Computed values

According to r2SCAN molecular dynamics, the recoil ejection of S from the surface of clean Mo(110) + 4.8 S/nm² (outward normal impulse on an outermost sulfur atom bound to the surface via 3 molybdenum neighbors, recoil energy 6.297 eV, one trajectory in a 0.84 nm² simulation cell at 0 K) has an elevation of S relative to its starting height at an elapsed time of 8.9 fs of 0.53 Å, an elevation of S relative to its starting height at an elapsed time of 19.91 fs of 1.05 Å, an elevation of S relative to its starting height at an elapsed time of 35.28 fs of 1.58 Å, an elevation of S relative to its starting height at an elapsed time of 52.91 fs of 2.01 Å and an elevation of S relative to its starting height at an elapsed time of 82.58 fs of 2.54 Å.